First-principles data

RaNbO3 in Cmcm was studied in r2SCAN+rVV10, where its theoretical band gap equals 0.0 eV.
Within r2SCAN+U, BeV2O6 in P-1 (element: O) is found to have an energy to create one oxygen vacancy on a crystal facet of 4.60 eV.
Within r2SCAN+rVV10, Cs4In3AlSi2P8 in P222 is found to have a shear modulus μ of 16 GPa and a Young's modulus of 40 GPa.
C14 CeOs2 in P63/mmc was studied in r2SCAN meta-GGA, where its net spin moment equals 0.0 μB per atom.